DFT results

formula; symmetry; system; theory; remark; result
MgBi2O4; C2/m; -; PBEsol; -; average volume per atom 14.1 Å³/atom
indium beta-alumina (InAl11O17); -; -; r2SCAN; -; average volume per atom 10.7 Å³/atom
Hf2SnSSe5; P3m1; (0001) biaxial strain, ε = -1%; r2SCAN+D3(BJ); -; CBM effective mass 0.42 m_0
C10H6Br6N2O2; P-1; -; r2SCAN+D3(BJ); -; CBM effective mass 1.80 m_0
hcp Pt; P63/mmc; -; LDA; doubtful; mean magnitude of the group velocity on the Fermi surface 3.544 10⁵ m/s
RbErS2; R-3m; +2% strain along [1-100], no Poisson relaxation; HSE06; doubtful: the k-points may have missed a band edge, or a crossing of bands; calculated band gap 3.35 eV
LaMnSiN; P4/nmm; -; LDA; -; "μ_orb of the most magnetic element 0.036 μB; Poisson's ratio from the Hill-averaged bulk and shear moduli 0.327; polycrystalline longitudinal elastic wave velocity v_l 6.087 km/s; polycrystalline transverse sound velocity 3.085 km/s; Debye temperature (elastic) 418.9 K"
ordered TlBr0.8I0.2; C2/m; (001) biaxial strain, ε = +1.5%; PBEsol; -; average volume per atom 36.6 Å³/atom
FeCo3Zn4; P4/mmm; (001) biaxial strain, ε = -3%; r2SCAN; -; "lattice parameter a 2.537 Å; avg. NN distance r_NN 2.537 Å; shortest Zn–neighbor distance in the first coordination shell 2.537 Å"
Sc4ZrO; C2/c; ε_[100] = +1.5%, uniaxial; SevenNet-0 (machine-learned potential); -; average volume per atom 19.1 Å³/atom
Cu2Co2PtAl5; C2/m; -; PET-OMat-S (machine-learned potential); without LO-TO splitting; top zone-centre optical mode 342 cm-1
Os4FeGa5; P4/mmm; -; PBEsol+DMFT; -; calculated band gap 0.00 eV